At the CCSD(T)//ωB97X-D3(BJ) level, electron-impact ion-pair formation from gas-phase ScH<sub>2</sub> giving ScH⁺ and H⁻ (remark: not checked against measurements) shows an E<sub>th</sub> (thermochemical, 0 K) of 8.42 eV.

At the a mean-field microkinetic model on optB88-vdW//rev-vdW-DF2 (worse than guessing on published processes) level, thermal ALD of NiSi on Ni/Si-terminated NiSi(111) from Ni(iPr-amd)2, then SiH4, then H2 (doses: 10 Pa for 2 s then 100 Pa for 10 s then 100 Pa for 10 s, with 5 s purges, iPr-amd: N,N'-diisopropylacetamidinate) (remark: this model missed its lab check; growth from the precursor alone may be false; the precursor already loosens a ligand as it lands; the model has no sink for the precursor's carbon, so any that stays limits growth; self-limited growth, off the film's composition, with solid SiC favoured) shows a net per-cycle Ni growth at 400 °C of 1.5 atoms/nm² and a net per-cycle Si growth at 400 °C of 3.0 atoms/nm².

According to rev-vdW-DF2, the adsorbed Ta(HBr)(NH)Br<sub>3</sub> species on the N-terminated (10-11) facet of ε-phase TaN (remark: this method missed its lab check) has a reaction energy to form it from solid tantalum and gaseous HBr, NH<sub>3</sub> and H<sub>2</sub> of -7.17 eV.

At the HSE06 on r2SCAN geometries level, an O atom (bonded to 1 In and 2 Ga; 2.78 Å from the defect) at interstitial H (charge +1; as a hydroxyl; nearest metals Zn at 2.3 Å, Ga at 2.5 Å, In at 2.7 Å, Zn at 2.8 Å and Ga at 3.0 Å) in amorphous In-Ga-Zn-O (In:Ga:Zn = 1:2:1) (remark: such values missed their lab check; a learned potential made the glass; includes a lasting rearrangement of the glass) shows a ¹⁷O C_Q of 4.95 MHz.

At the r2SCAN+rVV10 level, centrosymmetric orthorhombic (Pbcn) Hf<sub>0.5</sub>Zr<sub>0.5</sub>O<sub>2</sub> with Ti dopants on 6.25% of the metal sites (epitaxially strained to the (001) plane of the polar phase at -3% biaxial strain, in its own lowest-energy orientation, single Hf<sub>15</sub>Zr<sub>15</sub>Ti<sub>2</sub>O<sub>64</sub> SQS) shows an ECN of Ti of 5.6, an average bond distance of Ti to its bonded neighbors of 1.953 Å, an ECN of Hf of 5.8, an average bond distance of Hf to its bonded neighbors of 2.067 Å, an ECN of Zr of 5.7 and an average bond distance of Zr to its bonded neighbors of 2.083 Å.

At the DFT (r2SCAN) level, an O atom (of a hydroxyl; neighbours Zn at 2.04 Å (which has 4 O), In at 2.17 Å (5 O), In at 2.25 Å (6 O); H at 1.006 Å; 1.01 Å from the defect) at interstitial H (charge -1; as a hydroxyl; nearest metals Zn at 2.7 Å, In at 2.8 Å, In at 2.8 Å, In at 2.8 Å and Zn at 2.9 Å) in amorphous In-Ga-Zn-O (In:Ga:Zn = 5:1:3) (remark: not checked against measurements; a learned potential made the glass; it may ionize in a larger cell; metals trap two of the electrons, and in HSE06 such forms are almost never as stable as charge +1; includes a lasting rearrangement of the glass; without the cell's charged background, about 0.2 eV higher per unit of positive charge; with the core hole its sign may differ) shows an O 1s binding energy shift in the initial-state approximation, relative to the O mean in the pristine film of 0.59 eV and a defect-induced initial-state shift in the O 1s binding energy of the same atom of 0.96 eV.

According to rev-vdW-DF2, the fragmentation of surface-bound Mo(NH<sub>3</sub>)(PF<sub>3</sub>) into surface-bound Mo(PF<sub>3</sub>) and NH<sub>3</sub> on the (001) face of beta-Mo<sub>2</sub>N terminated by molybdenum and nitrogen (remark: this method puts whole depositions too far uphill; the program warned about an electronic state) has a reaction energy with each species adsorbed separately of -0.01 eV.

At the HSE06 on r2SCAN+rVV10 geometries level, Ti-site-substituted SrTiO<sub>3</sub> in the perovskite structure (5 Zr per 8 f.u.) (P1, one SQS, σ<sub>ij</sub> = 0) (remark: not checked against measurements) shows a theoretical bandgap of 4.27 eV.

According to r2SCAN+rVV10, tricarbonyl(2,3-dimethylbutadiene)ruthenium adsorbed on a full inhibitor layer of 3-hexyne (bound by hexyne → C6H9* + ½ H2; 2.7 per nm²) on bare Cu(111) surface (surface cell area 1.48 nm²) has a nearest molecule-to-inhibitor H-H distance of 2.19 Å, an elevation of the precursor's Ru above the highest non-hydrogen atom of the undisturbed layer of 2.4 Å and a total Bader charge of the adsorbed molecule of -0.02 e.

At the r2SCAN+rVV10 on rescaled r2SCAN geometries level, iodine interstitial migration in cubic iridium (space group Fm-3m, cubic) (the diffusing iodine pushes a host iridium atom off its site and takes its place along the way) (remark: not checked against measurements; the small cell strains the interstitial, raising its energy; the small cell strains the saddle, raising its energy) shows an E<sub>m</sub> (3D diffusion, without ZPE) of 1.74 eV and a ZPE-corrected 3D migration barrier (ZPE from r2SCAN) of 1.73 eV.

According to r2SCAN+rVV10//rev-vdW-DF2, the reaction between surface-bound Al(CH<sub>3</sub>) and H that leaves Al and CH<sub>4</sub> adsorbed on the (0001) plane of ruthenium (remark: this method puts whole depositions too far uphill) has a reaction energy with each species adsorbed separately of 0.83 eV.

At the HSE06//r2SCAN+rVV10 level, the removal of one surface atom as AlF3(g) on initially bare AlN(10-10), after replacing 2.2 N per nm² by 3 F each (0.93 nm² supercell) (remark: not checked against measurements; an upper bound) shows an E<sub>removal</sub> (easiest site found, any ligands from the surface) of 7.29 eV.

At the ωB97M(2)//PBE0-D3(BJ) level, the gas-phase reaction GeH3(OtBu) → GeH2(OtBu) + H shows a bond strength as the dissociation enthalpy at T = 298 K of 347.1 kJ/mol.

According to RPBE//rev-vdW-DF2, Co(CH3NC(CH3)NCH2)(Me-amd) adsorbed on Co(0001) (Me-amd: N,N'-dimethylacetamidinate) (remark: the same calculation in rev-vdW-DF2 missed its lab check) has a reaction energy to form it from solid cobalt and gaseous CH<sub>4</sub>, NH<sub>3</sub> and H<sub>2</sub> of 13.08 eV.

According to rev-vdW-DF2, the reaction Pt(cyclo[C(CH2)CHCHCHCH])* → Pt* + cyclo[C(CH2)CHCHCHCH]* on Si-terminated PtSi(011) (axes b < a < c) (remark: the saddle has no imaginary mode on a rigid slab) has a platinum-carbon distance in the activated complex (bond being broken) of 3.01 Å, a total net Bader charge of the adsorbed species in the TS geometry of -1.93 e and a ZPE(TS) − ZPE(reactant state) of 0.00 eV.

At the rev-vdW-DF2//r2SCAN+rVV10 level, the reaction [CH3O3S]* + HfCl4 → Cl* + [CH3O3S]HfCl3 at a full inhibitor layer of methanesulfonic acid (bound by MeSO3H + OH* → CH3SO3* + H2O; 3.4 per nm²) on amorphous SiO<sub>2</sub> surface bearing 4.1 OH groups per nm² (surface cell area 1.45 nm²) (remark: not checked against measurements; one patch of a glass that a learned potential made; the slab has a lower form) shows an E<sub>TS</sub> − E(separated reactants) of 0.28 eV, an activation barrier relative to the adsorbed state of 1.27 eV, an E(adsorbed products) − E(separated reactants) of -0.58 eV and an energy of the separated products relative to the separated reactants of 0.42 eV.